DFT results

We ran r2SCAN meta-GGA on sulfur replacing oxygen in hexagonal GeO2 (spin magnetic moments of 0 and 1 μB in charge states +2 and +1, respectively, metastable in charge state +1) (remark: it has rearranged away from the named sites; the same atoms are lower as another defect; this method missed its lab check) and found that its transition level above valence band (+2/+1) is 2.09 eV and its transition level below conduction band (+2/+1) is 2.13 eV.
When Nb on Zr's site next to Si on Zr's site in monoclinic ZrO2 in P21/c (in its lowest form at each charge) is calculated with r2SCAN meta-GGA (remark: its two charges lie on unlike sites or axes; not checked against measurements), the transition level above valence band (0/-1) is 3.73 eV, the pressure coefficient of the transition level's height above the valence band (0/-1) is 21 meV/GPa and the pressure coefficient of the transition level's depth below the conduction band (0/-1) is -20 meV/GPa.
When bismuth replacing aluminum in GaAl3P4 in P-43m (ordered alloy) is calculated with DD-RSH-CAM (remark: spin-orbit coupling matters here, and is left out), the transition level above valence band (+2/+1) is 0.88 eV, the transition level below conduction band (+2/+1) is 1.58 eV, the transition level above valence band (+1/0) is 1.44 eV and the transition level below conduction band (+1/0) is 1.02 eV.
We ran HSE06 hybrid DFT on interstitial Ta in MgAl2O4 spinel in Fd-3m (remark: a lower state may be missing; spin-orbit coupling matters here, and is left out; less sure for a partly filled d or f shell; the host's gap may be too narrow; this method missed its lab check) and found that its transition level above valence band (+4/+3) is 3.59 eV, its transition level below conduction band (+4/+3) is 3.59 eV, its transition level above valence band (+3/+2) is 4.84 eV, its transition level below conduction band (+3/+2) is 2.34 eV, its transition level above valence band (+2/+1) is 5.66 eV and its transition level below conduction band (+2/+1) is 1.52 eV.
We ran HISS on the complex formed by carbon replacing oxygen and lanthanum replacing hafnium in monoclinic HfO2 (at the O site with 4 Hf neighbors (average distance 2.20 Å), spin moment 0 μB in the -1 charge state and 1 μB in the -2 charge state, with the -2 charge state in a metastable structure) (remark: this method missed its lab check) and found that its transition level above valence band (-1/-2) is 4.51 eV and its transition level below conduction band (-1/-2) is 2.06 eV.
We ran HISS on germanium replacing silicon in sinoite (Si2N2O) (total spin moment of 0 μB in the 0 charge state and 1 μB in the -1 charge state) (remark: one charge is never the lowest (negative U); this method missed its lab check) and found that its transition level above valence band (0/-1) is 6.77 eV and its transition level below conduction band (0/-1) is 0.66 eV.
When tantalum in an interstitial position in Zn4SeS3 in P-43m (ordered alloy) is calculated with DD-RSH-CAM (remark: a lower state may be missing; spin-orbit coupling matters here, and is left out; less sure for a partly filled d or f shell; a charge may not be stable; an unsure finite-size correction; this method missed its lab check), the transition level above valence band (+5/+4) is 0.01 eV and the transition level below conduction band (+5/+4) is 3.70 eV.
We ran DD-r2SCAN on C on S's site in 2H-MoS2 in P63/mmc (net spin 0 μB at charge 0 and 1 μB at charge -1) and found that its transition level above valence band (0/-1) is 0.53 eV and its transition level below conduction band (0/-1) is 0.83 eV.
When oxygen in an interstitial position in Ge4Se3S in P-1 (ordered alloy) is calculated with r2SCAN+rVV10 with HSE06 band edges (remark: a lower state may be missing), the transition level above valence band (0/-2) is 0.94 eV and the transition level below conduction band (0/-2) is 0.52 eV.
We ran DD-r2SCAN on copper replacing lanthanum in A-La2O3 (total spin moment of 1 μB in the -1 charge state and 0 μB in the -2 charge state) (remark: it has rearranged away from the named sites) and found that its transition level above valence band (-1/-2) is 3.16 eV and its transition level below conduction band (-1/-2) is 2.87 eV.
We ran DD-RSH-CAM on interstitial Ar in ScAl7N8 in Cm (an ordered alloy) (remark: the carriers may be the host's own; a lower state may be missing; the guest may have taken a host atom's site; not converged with the cell's size; this method missed its lab check) and found that its transition level above valence band (+3/+2) is 1.90 eV and its transition level below conduction band (+3/+2) is 4.11 eV.
When Mg on Ga's site next to interstitial Ga in β-Ga2O3 in C2/m (in its lowest form at each charge) is calculated with r2SCAN meta-GGA (remark: one charge would lose its carrier to a band; not checked against measurements), the transition level above valence band (+2/0) is 3.27 eV, the pressure coefficient of the transition level's height above the valence band (+2/0) is 40 meV/GPa and the pressure coefficient of the transition level's depth below the conduction band (+2/0) is 5 meV/GPa.